Cd4SeTe4Zn (#160) / PET-OMat-S (machine-learned potential) / B0: 37 GPa
BiO6SbSr (#149), uniaxial strain ε = +1.5% along [11-20] / r²SCAN / elastic strain energy: 1.493 meV atom⁻¹ / σ_uniaxial (tensile > 0): 2.119 GPa
Si2Ta2TiZr (#107) / PBEsol / DOS within ~0.2 eV of EF: 0.499 states/eV per atom
Cl4Cu2Fe (#121) / MACE-MPA-0 (machine-learned potential) / VRH shear modulus G: 8.00 GPa / aggregate Young's modulus Y (VRH): 20.79 GPa / ω_max(Γ) of the simulation cell: 275.3 cm^-1 / Poisson's ratio νH in the Hill approximation: 0.299 / longitudinal acoustic velocity (polycrystalline average): 2.909 km/s / polycrystalline transverse sound velocity: 1.558 km/s
Ga3AlBP5 (R3m), -2.25% uniaxial strain along [11-20], other dimensions held / PET-MAD-S 1.6+D3(BJ) (machine-learned potential) (remark: without LO-TO splitting) / highest phonon wavenumber at q = 0 (without LO–TO splitting): 716 cm^-1
CuAgSb (P4/nmm) / r²SCAN / atomic volume: 18 Å^3/atom
Sr2Y (#166), lattice fixed to that of Sr2Ca / LDA / DOS within ~0.2 eV of EF: 2.434 states/eV per atom / mean Fermi velocity ⟨vF⟩: 1.377 10⁵ m/s
VWSe2Te2 (P3m1) / r²SCAN (remark: doubtful: it includes the strain energy of another functional's geometry) / formation energy per atom: -0.5 eV/atom
Rb2H2Te (C2/c) / PBEsol / me*: 0.89 m_e
CaLu2S3 (#164) / WC / DOS within ~0.2 eV of EF: 0.308 states/eV per atom
L12 MnPt3 (#221), (111)-plane biaxial strain: +2% / PBEsol / DOS within ~0.2 eV of EF: 0.828 states/eV per atom / mean Fermi velocity ⟨vF⟩: 3.959 10⁵ m/s / spin polarization near the Fermi level: 27.38 % / maximum local spin moment: 3.812 μ_B / elastic strain energy: 14.94 meV atom⁻¹ / avg. in-plane stress (+ = tension): 7.832 GPa [experimental value: unstrained MnPt3 (Cu3Au type, Pm-3m): ordered moment 3.64 μB (for Mn)]
ordered In0.5Al0.5N (#156), pressure: 6 GPa / r²SCAN (remark: without LO-TO splitting) / highest phonon wavenumber at q = 0 (without LO–TO splitting): 761 cm^-1
MoSi2V (#25), lattice fixed to that of TiMoSi2 / PBEsol / DOS within ~0.2 eV of EF: 0.764 states/eV per atom / mean Fermi velocity ⟨vF⟩: 4.111 10⁵ m/s / intraband plasma frequency ωp (isotropic average): 5.394 eV / direction-averaged ρλ: 8.529 10⁻¹⁶ Ω m²
Ga3RhSr (#107) / PBEsol+DMFT / largest long-lived d-shell local moment in the paramagnetic state: 0.037 μ_B / largest unscreened (instantaneous) d-shell local moment: 1.121 μ_B / quasiparticle mass enhancement: 1.034
BaFNiP (#129), (001)-plane biaxial strain: -1.6% / r²SCAN / DOS within ~0.2 eV of EF: 0.389 states/eV per atom / elastic strain energy: 2.920 meV atom⁻¹ / avg. in-plane stress (+ = tension): -1.803 GPa
MgCdZn3Te5 (R3m) / PBEsol / orientationally averaged effective hole mass (harmonic average): 0.238 m_e / VRH shear modulus G: 17.68 GPa / aggregate Young's modulus Y (VRH): 46.85 GPa / second-order elastic constant C11: 71.85 GPa / second-order elastic constant C12: 31.06 GPa